First-principles data

[LC-ωPBE-D3(BJ)/SMD//B3LYP-D4 with no outer waters] aqueous conversion of [HfCl(OH)(H2O)6]²⁺ (dodecahedral, singlet) to [HfCl(OH)(H2O)4]²⁺ (octahedral, singlet), balanced with H2O(l) (remark: not checked against measurements): ΔG°(25 °C) = -3.8 kJ mol⁻¹
[rev-vdW-DF2] reaction Ir(CH2CHCH2)3(g) + 3/2 Al(CH3)2Cl(g) → IrAl(s) + 1/2 AlCl3(g) + 3 CH3CHCH2(g) + 3/2 C2H2(g) + 3/2 H2(g) (remark: this method missed its lab check, putting depositions too far uphill): reaction energy without zero-point or thermal corrections = 0.92 eV, reaction Gibbs energy at 200 °C with all gaseous species at partial pressures of 1 bar = -2.11 eV, reaction Gibbs energy at 300 °C with all gaseous species at partial pressures of 1 bar = -2.66 eV, reaction Gibbs energy at 400 °C with all gaseous species at partial pressures of 1 bar = -3.21 eV
[PBEsol + non-self-consistent spin-orbit coupling on rescaled r2SCAN geometries] cubic Ir [Fm3̄m], freestanding [100]-oriented nanowire, 0.65 nm in diameter,, 9 atoms in one repeat length (remark: functionals differ widely on its moments; its moments gain little, and may vanish with more k-points): DOS at E_F = 1.65 states/(eV atom)
[ωB97X-D3(BJ)] gaseous MgF⁺, singlet, cation of: magnesium monofluoride: d(Mg–F) = 1.706 Å
[optB88-vdW//r2SCAN+rVV10] amorphous TiO2 with 4.1 OH per nm², reaction [C5H5N]H* + HfCl4 → [C5H5N]HfCl3* + HCl at a full inhibitor layer of pyridine (bound by pyridine + H* → C5H6N*; 1.4 per nm²), 1.46 nm² cell (remark: not checked against measurements; one patch of a glass that a learned potential made; the reference layer relaxed to a lower form): overall reaction energy, separated reactants to separated products = -1.01 eV
[HSE06-D3(BJ)//r2SCAN+rVV10] amorphous Si₃N₄ substrate covered with NH₂ at 4.3 per nm² and NH at 4.3 per nm², etch step (*N)3Si(NH2) + HCl(g) → (*N)2SiCl(NH2) + *NH (HCl breaking the Si-N back bond), initial d(Si-N) = 1.72, 1.75, 1.77, 1.77 Å at the reacting Si, 1.77 Å bond broken, cell area 1.16 nm² (remark: its edge-sharing tetrahedra may be unusually reactive; one patch of a glass that a learned potential made; one site of one small amorphous model; the surface is metastable, as it has a lower form): calculated E_g (thin slab with surface states, after the step, any gaseous product desorbed) = 4.55 eV, highest occupied eigenvalue of the reacted slab, referenced to the vacuum level, with no gas-phase products present = -5.44 eV, vacuum-referenced energy of the slab's lowest unoccupied state after reaction and desorption of any volatile product = -0.89 eV
[ωB97M-V//ωB97X-D3(BJ)] gaseous Hf(NH2)2, name: diamidohafnium (remark: not checked against measurements; more diffuse functions might bind the anion more): VDE of the anion = 0.14 eV
[PBE0-D3(BJ)//ωB97X-D3(BJ)] the gas-phase ion-pair formation e⁻ + HfCl3(acac) → HfCl2(acac)⁺ + Cl⁻ + e⁻, acac: acetylacetonato (remark: not checked against measurements): thermodynamic threshold energy at 0 K = 6.83 eV